{"compound": "reaction MoO2I2(g) + 7/3 BH3(g) → Mo(s) + 1/3 BI3(g) + 2 BH2OH(g) + HI(g)", "method": "ωB97M(2) with measured sublimation enthalpies", "remark": "the same calculation in ωB97M-V missed its lab check", "ΔH_rxn(298 K) [eV]": -3.29}
{"compound": "m-zirconium dioxide", "system": "cobalt replacing zirconium (Co(Zr)), charge -1, spin 2, about C1 symmetry, nucleus: O with 3 Zr at 2.12 to 2.25 Å and 1 Co at 2.30 Å, 2.3 Å from the atom with the most spin", "method": "HSE06", "spin-up minus spin-down p occupation in the atom's PAW sphere [electrons]": 0.042}
{"compound": "Ga3AlP4", "space_group": "P-43m", "system": "As on Al's site, an ordered alloy", "method": "HSE06", "maximum stable charge state, q_max [e]": 2}
{"compound": "the reaction CCHCHCC* → CHCHC* + C2* on Si/Ti-terminated Ti5Si3(0001)", "method": "r2SCAN+rVV10//rev-vdW-DF2", "remark": "the same calculation in rev-vdW-DF2 missed its lab check; run without spin, with rev-vdW-DF2's change with spin added; the program warned about an electronic state", "activation barrier relative to the adsorbed reactant [eV]": 1.08}
{"compound": "Ga on Al's site near the interface of Al2O3 on GaN(0001)", "system": "2.2 Å into the amorphous Al2O3 from interface 1, the Ga face, (0001), of GaN against Al2O3, at a site bonded to 5 O, Fermi level at the VBM of GaN, against α-Ga and fcc Al", "method": "r2SCAN", "remark": "one site in one model; includes a wider rearrangement of the stack; not checked against measurements", "ΔEf, charge state 0 [eV]": 2.67}
{"compound": "H at an interstitial site in amorphous In-Hf-Zn oxide (In:Hf:Zn = 3:1:2 at. ratio)", "system": "simulation cell of 145 atoms, sample ID 2", "method": "HISS", "remark": "a learned potential made the glass; the activation energy is too high, to judge by measurements on In-Ga-Zn oxides", "long-range diffusion barrier relative to the most stable site, q = +1 [eV]": 1.31}
{"compound": "the gas-phase dissociative electron attachment e⁻ + CrO2H(NMe2) → CrO2H⁻ + NMe2", "method": "PBE0-D3(BJ)//ωB97X-D3(BJ)", "remark": "not checked against measurements; the double hybrid and the other functionals disagree", "thermochemical threshold at 0 K [eV]": 0.01}
{"compound": "metal-ferroelectric-metal stack of (111)-oriented Pca2_1 Hf₀.₅Zr₀.₅O₂ and Ir(111) electrodes at zero bias", "system": "6 cation planes thick, ordered alloy, fcc Ir strained to fit the film, abrupt single-domain model, polarization counted from cubic fluorite, with 1/2 O removed and 1/2 F added for each outermost cation at its top interface, polarized toward the top interface, at the interface that the polarization points away from", "method": "r2SCAN+rVV10", "remark": "not checked against measurements", "interplanar distance from the film's interfacial cation layer to the nearest electrode plane [Å]": 2.94, "Δz_buckling (first electrode layer) [Å]": 0.14, "area-normalized Bader charge of the adjacent half-electrode [e/nm²]": 0.68, "⟨q_Bader⟩ of the film's outermost O atoms [e]": -1.21, "maximum height of the film's O atoms above its outermost cation plane [Å]": 1.01}
{"compound": "NH₃ attack on a SiF₃-OSiH₃ cluster representing SiO₂ with Si–O bond rupture in aqueous medium", "system": "associative attack at 1 molar etchant, with 3 more water molecules included explicitly", "method": "PBE0-D3(BJ)/SMD//B3LYP-D4", "remark": "this method missed its lab check; the change with temperature is unreliable; another of the molecules may react from a side branch more easily", "per-bond log10 TST rate (rate in s⁻¹) for 1 M etchant at T = 80 °C": 5.1}
{"compound": "OH on Se's site in free-standing monolayer WSe2 (2H) under 2% biaxial compression", "method": "rev-vdW-DF2", "remark": "not checked against measurements", "formation energy when neutral (from O2 gas, H2 gas and solid Se) [eV]": -0.68}
{"compound": "indium(III) arsenide", "space_group": "F4̄3m", "system": "biaxial tension, εxx = εyy, σzz = 0, z ⊥ (111)", "method": "r2SCAN", "normal stress σ along the in-plane [11̄0] direction at the highest point of the stress-strain curve (σ > 0 in tension) [GPa]": 10.1, "in-plane normal stress perpendicular to [11̄0] at maximum stress (tension positive) [GPa]": 10.1, "shortest In–As bond length at peak stress among bonds present in the unstrained crystal [Å]": 2.63, "longest In-As distance at maximum stress among pairs that are neighbours in the undeformed lattice [Å]": 3.05}
{"compound": "bare Pd(111) surface", "system": "O atom (in C6H5CoO; bonded to C) of the adsorbed product of the step CoCp(CO)2 → Co(C5H5)(CO)* + CO*, 0.95 nm⁻² coverage", "method": "r2SCAN ΔSCF on r2SCAN+rVV10 geometries", "remark": "its lab check passed, but had no case like this; may be in another magnetic state; the product may have lower forms", "O 1s core-level binding energy relative to EF (calibrated against one experimental peak) [eV]": 531.14}